Calculated properties

Task: estimate the DFT-HSE06 result for MgCdSe<sub>2</sub> (space group P3m1).
Answer: theoretical widest gap near the Fermi level 2.090 eV and theoretical gap between filled and empty levels 2.090 eV

Q: What does MACE-MPA-0 (machine-learned potential) give for Co<sub>4</sub>Cu<sub>3</sub>Ag<sub>3</sub>Al<sub>4</sub> (space group P-1)?
A: The formation energy is -0.06 eV/atom.

Task: estimate the DFT (LDA) result for V<sub>4</sub>Fe<sub>5</sub>Ga (space group P4/mmm).
Answer: density of states within about 0.2 eV of the Fermi level 1.142 states/eV per atom, spin polarisation near the Fermi level 56.15 % and largest spin moment on one atom 0.813 μB

Task: estimate the MACE-MPA-0 (machine-learned potential) result for Zn<sub>Pt</sub> in La<sub>2</sub>PtPd<sub>5</sub> (space group Pbam) (1 in every 4 substituted).
Answer: substitution energy 0.83 eV

Q: What does DFT (LDA) give for V<sub>O</sub><sup>0</sup> in a sheet of AlOCl (aluminum oxychloride) (periodic cell with 24 atoms)?
A: The electron affinity is 4.34 eV.

Task: estimate the DFT (LDA) result for the (0001) Ti<sub>3</sub>W<sub>4</sub> surface (space group R-3m) (12.7 Å slab) (remark: doubtful: it includes the strain energy of another functional's geometry).
Answer: surface energy 3.40 J/m2

Task: estimate the DFT-HSE06 result for Ga<sub>Ge</sub> (next to 4 Ni, 4 Pd and 1 Ti) in TiPdNi<sub>2</sub>Ge<sub>2</sub> (space group P4mm) (1 in every 8 substituted) (remark: doubtful: it includes the strain energy of another functional's geometry).
Answer: substitution energy 0.01 eV

Q: What does DFT-HSE06 give for Cu<sub>Zn</sub><sup>0</sup> in Hf<sub>3</sub>Cu<sub>2</sub>Zn<sub>3</sub> (space group P-62m) (24-atom supercell, referenced to the pure elements) (remark: doubtful: it includes the strain energy of another functional's geometry)?
A: The formation energy is 0.24 eV.

Task: estimate the DFT-HSE06 result for the (110) surface of MgCdSSe (space group Pmn21) (10.8 Å film).
Answer: surface energy 0.39 J/m2

Q: What does r²SCAN+D3(BJ) give for Hf2S3Se (space group P21/m)?
A: The lattice constant a is 6.334 Å, the lattice constant b is 3.661 Å and the lattice constant c is 11.98 Å.

Q: What does rVV10 give for a neutral Pt-on-Hf antisite in HfZrPtSe6 (space group P3m1) (36-atom cell, from the pure elements)?
A: The formation energy is 3.53 eV.

Task: estimate the DFT-HSE06 result for Al<sub>Zr</sub><sup>0</sup> in ZrGaAl (space group Pnma) (periodic cell with 24 atoms).
Answer: density of states within about 0.4 eV of the Fermi level 0.294 states/eV per atom

Task: estimate the BEEF-vdW result for a (110) slab of Ta<sub>5</sub>Mo<sub>4</sub>Co (~9 Å thick, outermost Co replaced by Ni).
Answer: density of states within about 0.2 eV of the Fermi level 0.812 states/eV per atom

Q: What does DFT-HSE06 give for Pd<sub>i</sub><sup>0</sup> in Pd<sub>2</sub>AuSe<sub>3</sub> (space group P-3m1) (periodic cell with 36 atoms)?
A: The density of states within about 0.4 eV of the Fermi level is 0.243 states/eV per atom.

Q: What does DFT-HSE06 give for the (11-20) NaBC surface (space group P6<sub>3</sub>/mmc) (5.6 Å slab)?
A: The mean distance to the nearest neighbour is 1.813 Å, the distance between the film's outermost nuclei is 5.586 Å and the shortest distance between two atoms is 1.406 Å.

Q: What does r²SCAN+SOC give for W<sub>Hf</sub> in HfTi<sub>2</sub>V<sub>2</sub>N<sub>5</sub> (space group I4/mmm) (1 in every 5 substituted) (remark: doubtful: the cells may differ in a second way, such as a distortion that only some of them made, so their differences needn't come from the stated change)?
A: The density of states within about 0.4 eV of the Fermi level is 0.441 states/eV per atom.